Relaxed structures from a DFT study of these cases:
- C on O's site with added H near the interface of amorphous Al2O3 on amorphous InGaZnO4
- C on O's site near the interface of amorphous Al2O3 on amorphous InGaZnO4

They can include metastable forms and reference structures, such as a clean host or a free molecule. Learned potentials proposed many of the starting structures, and made any amorphous part.

A periodic cell (Al52CGa20HIn20O157Zn20, charge +3), relaxed in r2SCAN:
271
Lattice="11 0 0 0 11 0 0 0 25.6374" pbc="T T T"
O 7.656 9.418 0.293
O 0.293 9.988 0.278
Ga 8.309 3.81 0.378
Ga 5.216 4.92 0.385
In 2.39 3.868 0.494
Zn 6.942 0.162 0.693
Zn 3.671 0.487 0.718
O 5.884 3.115 1.101
In 10.906 6.153 1.086
O 1.266 7.792 1.145
In 9.5 9.106 1.148
O 3.626 5.423 1.237
O 8.889 5.385 1.227
In 3.332 7.499 1.235
H 6.889 6.978 1.454
O 3.099 2.198 1.598
O 9.037 2.666 1.604
O 3.346 9.699 1.584
Zn 10.919 2.908 1.707
C 6.359 6.033 1.675
O 0.444 1.014 1.781
Zn 1.489 9.803 1.871
O 5.561 0.277 2.079
O 0.845 4.513 2.176
Ga 5.772 2.034 2.529
O 9.799 7.545 2.589
O 8.88 10.542 2.599
O 6.437 5.659 2.884
O 4.58 7.661 3.013
Ga 10.445 0.323 3.174
Zn 8.775 5.926 3.202
Ga 2.869 2.012 3.401
In 4.431 9.895 3.409
Zn 8.782 2.832 3.526
O 0.508 9.767 3.551
O 1.311 6.759 3.668
O 7.134 1.911 3.756
O 4.626 2.652 3.863
Ga 1.396 4.886 3.945
O 2.982 0.318 4.028
Zn 5.026 4.626 4.034
Ga 10.976 7.983 3.981
O 1.642 2.99 4.296
O 9.379 4.454 4.322
Zn 3.128 7.079 4.333
O 6.215 9.539 4.407
O 10.024 1.494 4.49
O 3.269 5.144 4.537
In 7.712 10.975 4.451
In 6.166 7.511 4.557
O 8.047 6.857 4.995
Zn 1.796 10.166 5.04
O 3.203 8.828 5.088
O 6.285 4.153 5.437
Ga 5.736 2.359 5.515
Zn 0.062 2.869 5.595
O 0.856 4.861 5.82
O 10.774 8.03 5.761
O 9.004 10.126 5.823
In 8.32 4.919 6.035
O 6.744 0.967 6.102
O 5.071 6.773 6.151
In 2.763 3.956 6.332
O 4.133 2.262 6.532
In 8.84 8.222 6.742
O 1.029 10.669 6.741
Zn 0.357 6.449 6.753
In 3.94 8.278 7.015
In 9.981 0.476 7.068
Zn 2.754 0.871 7.12
O 1.442 2.472 7.119
O 9.684 2.61 7.086
O 9.463 6.212 7.398
O 4.215 10.359 7.376
Zn 5.633 5.376 7.466
O 1.875 7.572 7.578
O 7.382 4.441 7.826
O 7.012 8.74 7.752
Ga 0.924 9.163 7.841
In 6.396 10.805 7.787
O 3.967 4.462 7.956
O 10.197 8.89 8.434
O 8.386 0.366 8.471
Ga 4.359 2.7 8.535
In 8.012 2.551 8.553
O 6.008 1.877 8.659
In 0.224 3.081 8.753
O 3.289 1.156 9.094
Zn 8.525 5.522 9.054
O 4.218 8.285 9.117
O 10.877 1.001 9.21
O 5.907 6.078 9.331
O 1.962 9.7 9.339
Ga 3.876 10.182 9.294
O 9.441 3.841 9.638
Zn 2.262 7.544 9.6
In 6.328 8.134 9.672
O 5.676 10.398 9.904
Zn 1.568 0.504 9.962
O 1.663 3.884 9.98
Ga 9.995 7.928 10.047
O 8.311 7.098 10.197
O 0.469 6.904 10.324
In 9.326 0.225 10.445
O 4.492 3.396 10.377
Ga 4.692 5.255 10.418
Zn 5.976 1.381 10.593
O 7.896 1.769 10.663
O 3.172 6.351 10.8
Ga 2.83 2.972 11.173
O 9.738 9.358 11.221
O 2.086 1.353 11.575
In 1.188 5.315 11.577
In 9.134 3.067 11.695
O 3.397 9.349 11.79
Zn 7.475 6.374 11.977
Ga 4.204 7.494 11.984
O 5.897 8.439 11.976
O 5.391 5.903 12.077
O 5.131 1.227 12.289
O 10.991 3.601 12.26
Zn 5.026 10.315 12.339
O 10.058 1.005 12.371
O 8.081 4.657 12.441
O 2.77 4.146 12.567
Ga 0.847 1.226 12.896
Ga 9.782 8.926 13.014
O 8.278 7.779 13.226
O 0.524 8.282 13.332
Ga 2.267 9.132 13.268
Zn 4.292 4.833 13.444
O 3.198 7.368 13.492
O 0.497 5.61 13.562
Ga 5.909 2.012 13.718
O 7.779 2.195 13.726
Ga 6.659 8.452 13.791
O 1.46 10.748 13.832
O 5.838 3.817 14.034
Al 0.033 3.978 14.052
Al 7.692 4.08 14.062
O 6.232 10.207 14.073
O 0.657 2.292 14.354
O 9.482 10.038 14.441
Al 0.61 6.987 14.557
In 9.339 1.161 14.731
O 9.382 3.816 14.816
O 7.398 5.576 15.06
O 3.014 9.236 15.106
O 5.673 7.608 15.219
O 4.048 5.682 15.334
Al 3.553 7.503 15.306
O 5.322 1.46 15.436
O 10.149 7.296 15.478
Al 1.827 10.444 15.586
O 1.892 6.756 15.701
Al 6.201 10.942 15.684
O 3.009 3.365 15.825
Al 5.746 5.696 15.819
O 0.635 4.241 15.903
Al 9.744 9.032 15.881
Al 8.622 6.531 15.964
Al 1.333 2.486 16.07
Al 2.367 5.029 16.06
O 7.876 0.333 16.173
O 2.185 0.97 16.304
O 8.131 8.29 16.266
O 0.34 9.691 16.353
Al 4.534 2.744 16.45
O 10.471 1.92 16.56
Al 9.803 3.657 16.633
O 5.668 4.108 16.817
O 5.486 9.768 16.792
Al 6.468 8.227 16.891
O 8.07 2.907 17.196
O 8.956 5.242 17.155
O 3.858 7.659 17.257
O 6.611 6.401 17.353
Al 7.26 4.424 17.558
Al 7.975 1.229 17.689
O 2.613 10.143 17.747
O 2.328 5.225 17.84
Al 4.091 9.315 17.773
O 4.22 1.892 18.012
O 1.515 2.594 18.038
Al 0.853 9.56 18.066
Al 2.527 1.029 18.158
Al 2.636 6.877 18.314
O 10.374 3.67 18.448
O 6.553 0.608 18.543
O 1.226 7.89 18.542
Al 10.842 1.869 18.604
O 6.749 8.524 18.658
O 10.156 9.152 18.743
O 0.724 0.207 18.774
O 9.279 0.963 18.818
Al 1.2 4.25 18.843
Al 7.21 6.822 19.104
O 7.449 4.8 19.283
Al 9.425 5.039 19.265
O 8.965 6.821 19.302
Al 5.338 1.649 19.355
Al 10.637 7.515 19.447
O 0.231 5.707 19.554
O 4.49 9.385 19.555
Al 6.353 10.004 19.661
Al 9.542 10.473 19.721
O 3.445 6.736 19.883
O 2.881 0.856 20.013
O 5.973 6.46 20.341
O 0.424 2.005 20.374
O 2.137 4.086 20.403
O 7.978 10.248 20.427
O 6.042 2.888 20.458
Al 1.138 0.288 20.577
O 5.44 0.46 20.713
Al 4.79 7.783 20.678
Al 6.206 4.713 20.767
O 2.064 9.641 20.917
Al 3.709 10.521 20.857
O 9.585 4.592 20.954
Al 2.982 5.504 21.07
O 10.89 7.617 21.215
O 10.482 10.547 21.19
O 6.105 8.885 21.32
Al 1.417 2.859 21.522
Al 0.003 5.694 21.573
Al 6.578 1.684 21.817
O 4.474 4.767 21.773
Al 1.575 8.14 21.831
O 1.721 6.27 22.041
Al 7.509 9.655 21.969
O 3.715 7.92 22.137
O 8.246 2.316 22.318
O 7.195 4.909 22.294
O 1.234 0.735 22.405
Al 8.835 4.12 22.427
O 0.446 3.876 22.559
O 2.842 2.574 22.673
O 3.878 10.844 22.691
O 6.891 0.085 22.864
Al 10.968 10.57 22.858
Al 4.248 3.526 23.003
O 5.623 2.436 23.121
O 9.867 5.769 23.087
O 8.476 8.833 23.19
Al 2.659 0.933 23.345
O 0.803 9.036 23.33
Al 9.355 7.284 23.717
Al 5.332 10.716 23.651
Al 6.666 5.642 23.789
Al 4.219 7.755 23.788
Al 8.796 1.728 23.911
O 10.162 0.59 24.143
O 5.541 8.998 24.15
Al 0.091 3.997 24.237
O 9.329 3.499 24.271
O 5.112 6.292 24.298
O 7.721 6.881 24.428
Al 7.204 8.554 24.517
O 4.216 3.669 24.809
O 2.858 8.049 24.843
O 6.815 4.274 24.905
O 2.204 0.551 24.971
Al 5.882 2.466 24.958
Al 1.043 8.484 25.04
O 5.151 0.742 25.072
O 7.561 1.682 25.168
O 0.963 5.199 25.163
O 10.292 7.705 25.162
O 0.627 2.654 25.362
Al 0.529 0.815 25.556

A periodic cell (Al52CGa20HIn20O157Zn20, charge +2, net moment 1 μB), relaxed in r2SCAN:
271
Lattice="11 0 0 0 11 0 0 0 25.6374" pbc="T T T"
O 0.15 9.941 0.213
O 7.381 9.314 0.325
Ga 8.25 3.712 0.357
In 2.39 3.809 0.405
Zn 6.742 0.146 0.565
Zn 3.556 0.476 0.697
Ga 5.436 5.103 0.954
O 3.613 5.391 0.961
In 3.189 7.422 1.021
In 10.771 6.07 1.108
O 1.157 7.727 1.07
In 9.309 9.009 1.133
O 5.844 3.253 1.228
O 8.749 5.318 1.204
O 3.098 2.186 1.607
O 9.077 2.606 1.59
O 3.328 9.628 1.581
O 0.438 0.927 1.745
Zn 10.963 2.833 1.716
H 6.585 7.371 1.848
Zn 1.433 9.759 1.761
O 5.563 0.318 2.114
O 0.86 4.462 2.147
C 5.86 6.636 2.23
Ga 5.827 2.058 2.597
O 4.679 7.367 2.579
O 9.739 7.451 2.622
O 8.913 10.48 2.574
Ga 10.489 0.234 3.169
Zn 8.532 5.87 3.206
In 4.487 9.872 3.344
Ga 2.961 1.987 3.421
O 6.411 6.08 3.417
Zn 8.859 2.789 3.517
O 0.558 9.681 3.514
O 1.403 6.726 3.591
O 7.221 1.868 3.762
O 4.69 2.682 3.917
Ga 1.451 4.848 3.891
Ga 0.004 7.889 3.943
O 3.068 0.286 4.06
O 6.328 9.32 4.095
Zn 3.263 6.973 4.208
O 1.7 2.952 4.282
O 9.381 4.438 4.278
Zn 5.228 4.769 4.373
In 7.715 10.864 4.353
O 10.104 1.401 4.523
O 3.341 5.08 4.49
O 3.381 8.713 4.927
Zn 1.881 10.033 4.979
In 6.471 7.648 5.217
O 8.29 6.776 5.285
Ga 5.734 2.257 5.536
Zn 0.141 2.844 5.561
O 6.405 3.993 5.66
O 10.957 8.003 5.749
O 0.913 4.832 5.76
O 9.012 10.043 5.779
O 6.582 0.709 5.944
In 8.586 4.781 6.164
O 5.022 6.605 6.209
In 2.808 3.906 6.3
O 4.13 2.187 6.545
O 1.09 10.619 6.676
Zn 0.514 6.402 6.762
In 9.071 8.154 6.804
In 10.007 0.508 6.893
O 9.677 2.686 7.022
In 3.889 8.167 7.006
Zn 2.772 0.804 7.075
O 1.46 2.449 7.116
O 4.2 10.248 7.326
Zn 5.733 5.214 7.52
O 9.725 6.127 7.546
O 7.002 8.594 7.518
O 1.907 7.565 7.629
In 6.455 10.722 7.729
O 7.528 4.468 7.945
Ga 0.964 9.185 7.863
O 3.996 4.39 7.95
O 8.445 0.352 8.367
Ga 4.386 2.637 8.532
O 10.25 8.888 8.508
O 6.055 1.829 8.599
In 8.063 2.53 8.585
In 0.282 3.065 8.758
O 3.349 1.08 9.08
Zn 8.716 5.484 9.149
O 4.245 8.235 9.119
O 10.94 0.976 9.156
Ga 3.92 10.128 9.246
O 5.918 6.031 9.345
O 1.996 9.678 9.365
In 6.363 8.067 9.579
O 9.523 3.755 9.707
Zn 2.285 7.544 9.664
O 5.772 10.306 9.791
Zn 1.621 0.498 9.964
O 1.686 3.891 10.018
Ga 10.04 7.921 10.129
O 8.341 7.099 10.206
In 9.406 0.177 10.374
O 4.528 3.364 10.375
Ga 4.714 5.227 10.441
O 0.512 6.908 10.427
Zn 6.039 1.256 10.529
O 7.94 1.69 10.642
O 3.206 6.329 10.833
Ga 2.871 2.98 11.179
O 9.768 9.352 11.289
O 2.11 1.374 11.574
In 1.209 5.296 11.645
In 9.149 2.988 11.747
O 3.424 9.335 11.783
Zn 7.504 6.371 11.993
Ga 4.248 7.479 11.998
O 5.923 8.43 12.022
O 5.43 5.885 12.096
O 5.211 1.175 12.238
O 10.092 0.98 12.327
O 10.99 3.612 12.332
Zn 5.034 10.279 12.397
O 8.138 4.649 12.455
O 2.809 4.133 12.591
Ga 0.849 1.273 12.883
Ga 9.798 8.963 13.106
Ga 2.277 9.117 13.248
O 8.321 7.777 13.272
O 0.532 8.291 13.411
Zn 4.336 4.824 13.458
O 3.216 7.372 13.497
Ga 5.982 1.985 13.657
O 7.856 2.187 13.727
O 0.53 5.615 13.652
Ga 6.695 8.448 13.813
O 1.494 10.77 13.773
O 5.885 3.784 14.005
Al 0.011 3.994 14.118
Al 7.715 4.103 14.079
O 6.269 10.208 14.086
O 0.612 2.286 14.386
Al 0.616 7.006 14.642
O 9.504 10.019 14.586
In 9.344 1.123 14.82
O 9.37 3.847 14.896
O 7.409 5.618 15.059
O 3.07 9.274 15.073
O 5.685 7.636 15.245
O 4.084 5.708 15.319
Al 3.593 7.54 15.304
O 5.324 1.466 15.357
Al 1.874 10.487 15.507
O 10.188 7.292 15.627
O 3.011 3.386 15.745
O 1.94 6.791 15.743
Al 6.18 10.953 15.681
Al 5.771 5.751 15.839
O 0.649 4.251 15.983
Al 2.421 5.052 16.044
Al 8.626 6.533 16.02
Al 1.334 2.507 16.072
Al 9.797 9.034 16.091
O 7.82 0.356 16.236
O 2.186 0.993 16.277
Al 4.563 2.788 16.347
O 8.134 8.284 16.323
O 0.459 9.719 16.32
O 10.461 1.904 16.587
Al 9.734 3.607 16.705
O 5.681 4.145 16.762
O 5.501 9.789 16.807
Al 6.47 8.248 16.926
O 8.891 5.208 17.212
O 8.011 2.884 17.271
O 3.91 7.695 17.286
O 6.588 6.42 17.392
Al 7.205 4.408 17.623
Al 7.855 1.218 17.774
O 2.471 5.219 17.825
Al 4.151 9.338 17.837
O 2.716 10.221 17.764
O 4.241 1.981 17.876
O 1.506 2.605 18.04
Al 0.978 9.632 18.022
Al 2.601 1.084 18.105
Al 2.671 6.894 18.305
O 10.122 9.135 18.444
O 10.299 3.573 18.506
O 1.324 7.995 18.534
O 6.423 0.613 18.635
Al 10.832 1.82 18.609
Al 1.136 4.323 18.662
O 6.687 8.545 18.709
O 0.797 0.217 18.827
O 9.255 0.877 18.78
O 0.111 5.785 18.934
Al 7.164 6.842 19.148
Al 9.421 5.104 19.189
Al 10.655 7.491 19.231
O 7.402 4.813 19.344
O 8.906 6.892 19.303
Al 5.047 1.596 19.425
O 4.514 9.403 19.65
Al 9.447 10.33 19.59
Al 6.334 10.041 19.735
O 3.296 0.971 19.865
O 3.399 6.778 19.933
O 0.406 1.935 20.429
O 5.871 2.916 20.433
O 1.89 4.253 20.358
O 5.901 6.469 20.37
O 7.948 10.202 20.438
Al 0.911 0.211 20.7
Al 4.788 7.834 20.728
Al 6.121 4.72 20.78
O 5.548 0.432 20.873
O 9.676 4.765 20.92
O 2.051 9.772 20.884
Al 3.7 10.57 20.896
O 0.03 7.537 20.972
O 10.385 10.371 21.047
Al 2.899 5.537 21.084
Al 1.236 3.019 21.467
O 6.146 8.841 21.503
Al 6.588 1.767 21.703
Al 10.977 5.816 21.747
O 4.347 4.728 21.811
Al 1.577 8.181 21.767
O 1.718 6.303 22.141
O 3.6 8.107 22.081
Al 7.559 9.71 22.069
O 8.188 2.476 22.206
O 7.083 4.955 22.336
Al 8.809 4.284 22.4
O 0.922 0.474 22.527
O 2.611 2.471 22.512
O 0.325 3.968 22.605
O 3.774 10.969 22.696
Al 10.518 10.291 22.844
Al 4.078 3.346 22.9
O 7.086 0.248 22.96
O 8.97 9.143 22.973
O 5.492 2.253 23.063
O 9.742 5.969 23.051
Al 2.381 0.857 23.313
O 0.614 8.848 23.252
Al 5.33 0.172 23.557
Al 9.294 7.52 23.675
Al 4.072 8.228 23.73
Al 8.551 1.695 23.799
Al 6.523 5.823 23.779
O 9.911 0.579 24.145
O 7.618 7.173 24.118
O 5.34 9.445 24.142
O 9.203 3.584 24.221
Al 10.983 3.923 24.296
O 5.228 6.977 24.413
O 4.031 3.483 24.658
O 2.688 8.213 24.76
Al 6.508 8.331 24.816
O 2.097 0.522 24.984
Al 5.665 2.674 25.03
O 6.515 4.566 25.02
Al 0.864 8.448 24.998
O 5.114 0.897 25.172
O 7.417 1.979 25.168
O 0.849 5.152 25.173
O 10.12 7.683 25.227
O 0.541 2.582 25.328
Al 0.364 0.749 25.489

A periodic cell (Al52CGa20HIn20O157Zn20, charge +1), relaxed in r2SCAN:
271
Lattice="11 0 0 0 11 0 0 0 25.6374" pbc="T T T"
C 5.513 6.815 0.155
O 0.263 9.926 0.245
Ga 8.284 3.759 0.272
H 6.582 6.536 0.308
O 7.572 9.489 0.291
In 2.469 3.864 0.493
Zn 6.884 0.281 0.645
Zn 3.624 0.503 0.701
O 8.854 5.391 1.016
O 1.321 7.713 1.132
In 9.423 9.093 1.13
O 5.843 3.293 1.185
In 10.885 6.123 1.152
In 3.468 7.471 1.153
Ga 5.347 5.133 1.342
O 3.088 2.178 1.632
O 9.01 2.698 1.596
O 3.521 5.302 1.592
O 3.328 9.739 1.573
O 0.381 0.961 1.737
Zn 10.91 2.856 1.673
Zn 1.463 9.667 1.845
O 5.581 0.344 2.128
O 0.766 4.459 2.218
Ga 5.759 2.101 2.569
O 9.657 7.496 2.559
O 8.836 10.529 2.606
O 6.303 5.597 2.939
Zn 8.393 5.759 2.91
O 4.399 7.711 3.072
Ga 10.416 0.295 3.151
Ga 2.868 2.009 3.433
In 4.369 9.906 3.423
Zn 8.793 2.831 3.521
O 0.438 9.703 3.515
O 1.144 6.713 3.704
O 7.118 1.951 3.806
O 4.604 2.696 3.905
Ga 1.329 4.851 3.964
Ga 10.791 7.929 3.976
O 2.947 0.324 4.106
O 9.216 4.545 4.22
Zn 4.987 4.721 4.186
Zn 2.959 7.11 4.3
O 1.651 2.974 4.352
In 6.103 7.398 4.36
O 6.17 9.47 4.353
In 7.623 10.943 4.41
O 10.04 1.501 4.457
O 3.178 5.183 4.644
Zn 1.688 10.129 5.013
O 7.967 6.945 5.091
O 3.093 8.822 5.145
Ga 5.703 2.347 5.53
Zn 0.068 2.786 5.625
O 6.203 4.143 5.595
O 0.747 4.801 5.848
O 10.73 8.066 5.774
O 8.93 10.143 5.823
In 8.276 5.006 5.985
O 6.664 0.91 6.086
O 5.102 6.771 6.122
In 2.713 3.961 6.362
O 4.096 2.252 6.558
Zn 0.317 6.446 6.713
In 8.762 8.222 6.716
O 0.99 10.659 6.753
In 3.958 8.247 6.979
In 9.941 0.412 7.107
Zn 2.747 0.832 7.093
O 9.694 2.533 7.117
O 1.442 2.445 7.16
Zn 5.634 5.328 7.405
O 9.452 6.24 7.407
O 4.212 10.337 7.385
O 1.844 7.536 7.583
O 7.437 4.446 7.827
O 7.006 8.77 7.815
Ga 0.9 9.129 7.82
In 6.374 10.805 7.806
O 3.945 4.458 7.99
O 8.355 0.362 8.519
In 8.017 2.559 8.548
Ga 4.331 2.678 8.517
O 10.174 8.914 8.457
O 6.004 1.886 8.649
In 0.215 3.053 8.768
Zn 8.553 5.528 9.042
O 3.275 1.133 9.094
O 4.211 8.263 9.103
O 10.855 0.989 9.278
O 5.901 6.053 9.292
O 1.946 9.675 9.328
Ga 3.855 10.154 9.286
Zn 2.247 7.526 9.579
O 9.448 3.835 9.656
In 6.313 8.097 9.666
Zn 1.565 0.477 9.962
O 1.641 3.893 9.996
O 5.628 10.406 9.956
Ga 9.984 7.953 10.067
O 8.312 7.093 10.214
O 4.487 3.372 10.374
Ga 4.671 5.239 10.36
O 0.457 6.928 10.374
In 9.302 0.226 10.492
Zn 5.948 1.426 10.575
O 7.883 1.779 10.696
O 3.165 6.343 10.786
Ga 2.819 2.978 11.166
O 9.741 9.367 11.281
O 2.062 1.367 11.567
In 1.189 5.331 11.601
In 9.133 3.079 11.706
O 3.412 9.328 11.769
O 5.394 5.886 12.031
Zn 7.479 6.376 11.973
Ga 4.215 7.474 11.966
O 5.922 8.413 11.978
Zn 5.077 10.303 12.24
O 5.138 1.223 12.281
O 10.963 3.66 12.287
O 10.053 1.017 12.451
O 8.095 4.67 12.467
O 2.788 4.159 12.555
Ga 0.858 1.245 12.918
Ga 9.804 8.927 13.084
O 8.308 7.773 13.251
Ga 2.298 9.124 13.256
Zn 4.32 4.835 13.425
O 0.549 8.284 13.387
O 3.231 7.364 13.49
O 0.569 5.62 13.631
Ga 5.937 2.014 13.686
O 7.803 2.204 13.754
Ga 6.69 8.458 13.792
O 1.498 10.756 13.809
O 5.861 3.819 14.027
O 6.277 10.216 14.046
Al 0.047 4.002 14.083
Al 7.716 4.091 14.086
O 0.771 2.371 14.332
O 9.516 10 14.548
Al 0.647 7.003 14.625
In 9.315 1.114 14.769
O 9.405 3.829 14.853
O 7.437 5.602 15.064
O 3.088 9.259 15.068
O 5.713 7.628 15.225
O 4.105 5.707 15.317
Al 3.621 7.531 15.301
O 5.334 1.46 15.383
Al 1.904 10.467 15.548
O 10.204 7.281 15.586
O 1.961 6.79 15.738
Al 6.197 10.941 15.658
O 3.046 3.39 15.763
Al 5.795 5.729 15.832
Al 1.373 2.507 16.05
O 0.667 4.257 15.988
Al 2.442 5.051 16.043
Al 8.649 6.522 16.022
Al 9.816 9.023 16.032
O 7.842 0.329 16.213
O 2.219 0.992 16.275
O 8.171 8.279 16.319
O 0.461 9.703 16.332
Al 4.586 2.784 16.375
O 10.5 1.888 16.505
Al 9.79 3.593 16.669
O 5.714 4.136 16.778
O 5.527 9.774 16.787
Al 6.506 8.242 16.919
O 8.056 2.854 17.23
O 8.937 5.188 17.19
O 3.946 7.684 17.273
O 6.637 6.417 17.373
Al 7.263 4.377 17.603
O 2.732 10.193 17.722
Al 7.9 1.19 17.757
O 2.507 5.213 17.819
Al 4.181 9.328 17.83
O 4.268 1.961 17.895
O 1.532 2.595 18.031
Al 0.985 9.608 18.038
Al 2.622 1.065 18.109
Al 2.709 6.885 18.298
O 10.327 3.547 18.487
O 1.36 7.973 18.534
O 10.178 9.122 18.521
O 6.475 0.587 18.623
Al 10.88 1.812 18.628
Al 1.178 4.311 18.661
O 6.748 8.537 18.697
O 0.856 0.213 18.825
O 9.311 0.858 18.76
O 0.148 5.764 18.932
Al 7.213 6.827 19.132
Al 9.466 5.074 19.198
O 7.467 4.776 19.319
O 8.951 6.861 19.317
Al 10.699 7.47 19.263
Al 5.099 1.57 19.429
O 4.553 9.379 19.629
Al 9.498 10.334 19.63
Al 6.388 10.014 19.752
O 3.306 0.94 19.872
O 3.44 6.77 19.915
O 1.953 4.238 20.343
O 5.941 6.431 20.324
O 0.468 1.934 20.435
O 5.929 2.876 20.429
O 7.999 10.21 20.471
Al 1.004 0.204 20.703
Al 6.17 4.679 20.748
Al 4.84 7.802 20.704
O 5.56 0.408 20.845
O 9.765 4.717 20.928
O 2.125 9.736 20.891
Al 3.772 10.552 20.904
O 0.085 7.512 21.001
Al 2.953 5.53 21.07
O 10.467 10.38 21.063
O 6.201 8.817 21.442
Al 1.324 3.007 21.471
Al 6.587 1.716 21.769
O 4.403 4.732 21.779
Al 0.034 5.794 21.789
Al 1.645 8.162 21.788
O 1.783 6.287 22.146
O 3.688 8.035 22.089
Al 7.604 9.655 22.091
O 8.241 2.381 22.224
O 7.202 4.929 22.234
Al 8.876 4.187 22.37
O 1.024 0.478 22.517
O 2.705 2.473 22.521
O 0.445 3.985 22.616
O 3.859 10.925 22.717
Al 4.129 3.412 22.943
Al 10.618 10.272 22.857
O 7.018 0.152 22.956
O 9.059 9.123 22.967
O 5.569 2.389 23.08
O 9.782 5.95 23.082
Al 2.481 0.856 23.316
O 0.745 8.858 23.282
Al 6.705 5.697 23.735
Al 9.322 7.506 23.715
Al 4.139 8.008 23.746
Al 5.362 10.951 23.664
Al 8.688 1.705 23.845
O 7.598 7.217 24.083
O 10.017 0.548 24.159
O 9.336 3.509 24.173
O 5.387 9.226 24.184
Al 0.097 3.926 24.309
O 5.168 6.535 24.298
O 4.083 3.59 24.704
O 2.792 8.066 24.8
O 6.798 4.359 24.851
O 2.168 0.531 24.978
Al 5.764 2.716 24.969
Al 1.002 8.408 25.032
O 5.164 0.891 25.146
Al 6.613 8.349 25.077
O 7.505 1.879 25.174
O 0.955 5.152 25.212
O 10.225 7.693 25.231
O 0.61 2.587 25.354
Al 0.458 0.746 25.508
